Computed values

Crystal	Case	Theory	Remark	Harmonic free energy of adsorption at 10 Pa and 200 °C [eV]	Harmonic free energy of adsorption at 10 Pa and 300 °C [eV]	Harmonic free energy of adsorption at 10 Pa and 400 °C [eV]
Al(CH3CH(CH3)O)(CH3)2 adsorbed on Al-terminated γ-TiAl(110)	-	r²SCAN+rVV10//rev-vdW-DF2	the same calculation in rev-vdW-DF2 missed its lab check on binding energies; the slab's lower magnetic state isn't used	-0.62	-0.31	0.00
BCl₃/Ni(111)	-	optB88-vdW//rev-vdW-DF2	the same calculation in rev-vdW-DF2 missed its lab check on binding energies	0.11	0.35	0.59
cyclo[CH₂CH₂CH₂CH₂CHCH] surface species on iridium (211)	-	optB88-vdW//rev-vdW-DF2	the same calculation in rev-vdW-DF2 missed its lab check on binding energies	-0.76	-0.50	-0.23
cyclo[C(CHCH3)CHCHCHCH] adsorbed on Rh(211)	-	optB88-vdW//rev-vdW-DF2	the same calculation in rev-vdW-DF2 missed its lab check on binding energies	-2.12	-1.82	-1.53
SiCl2(CH3)2 adsorbed on Ru(0001)	-	r²SCAN+rVV10//rev-vdW-DF2	the same calculation in rev-vdW-DF2 missed its lab check on binding energies	0.30	0.55	0.79
cyclo[C(CHCH2)CHCHCHCHCH] adsorbed on Mo(111)	-	r²SCAN+rVV10//rev-vdW-DF2	the same calculation in rev-vdW-DF2 missed its lab check on binding energies	-2.28	-1.98	-1.67
P(CH₃)₃/Cu(111)	-	optB88-vdW//rev-vdW-DF2	the same calculation in rev-vdW-DF2 missed its lab check on binding energies	-0.26	-0.01	0.23
SiI₃OC(CH₃)(CHC(CH₃)(O)) adsorption on Ni/Si-terminated NiSi(111)	-	optB88-vdW//rev-vdW-DF2	the same calculation in rev-vdW-DF2 missed its lab check on binding energies; a lower, chelated state may have been missed	-0.93	-0.60	-0.28
AlH₂(N,N′-dimethylacetamidinate) adsorbed on Al/Ni-terminated NiAl(110)	Me-amd: N,N'-dimethylacetamidinate	RPBE//rev-vdW-DF2	the same calculation in rev-vdW-DF2 missed its lab check on binding energies	0.02	0.29	0.56
SiH₂Cl₂(ads) on the mixed Si–Ti termination of C54-TiSi₂(131) (unit cell edges a < b < c)	-	rev-vdW-DF2	this method missed its lab check on binding energies; some starts fell apart, so it may be short-lived	-0.45	-0.20	0.05
MoCl₄* on the Si-terminated hexagonal MoSi₂(101̄1) surface	-	optB88-vdW//rev-vdW-DF2	the same calculation in rev-vdW-DF2 missed its lab check on binding energies; the surface itself rearranges; some starts fell apart, so it may be short-lived	-0.99	-0.71	-0.42
H2 adsorbed on Al/Rh-terminated RhAl(110)	-	r²SCAN+rVV10//rev-vdW-DF2	the same calculation in rev-vdW-DF2 missed its lab check on binding energies	0.24	0.44	0.63
CH₃NC(CH₃)NCH₂ on the Al/Co-terminated (110) surface of CoAl	-	rev-vdW-DF2	this method missed its lab check on binding energies	-1.42	-1.09	-0.76
cyclo[CH(SiCl3)CHCHCHCH] adsorbed on Si-terminated CoSi2(111)	-	optB88-vdW//rev-vdW-DF2	the same calculation in rev-vdW-DF2 missed its lab check on binding energies	0.53	0.81	1.09
Si₂Cl₆/Mo₅Si₃(110) (Si-terminated)	-	r²SCAN+rVV10//rev-vdW-DF2	the same calculation in rev-vdW-DF2 missed its lab check on binding energies	0.75	1.00	1.25
CH₃C(CH₃)NH/W(110)	-	rev-vdW-DF2	this method missed its lab check on binding energies	-0.90	-0.61	-0.32
AlH(CH₃)₂/Al₃Ta(110) (Al-terminated)	-	r²SCAN+rVV10//rev-vdW-DF2	the same calculation in rev-vdW-DF2 missed its lab check on binding energies	-0.54	-0.25	0.03
CpH adsorbed on Si-terminated IrSi(011) (axes b < a < c)	-	RPBE//rev-vdW-DF2	the same calculation in rev-vdW-DF2 missed its lab check on binding energies	0.76	1.05	1.34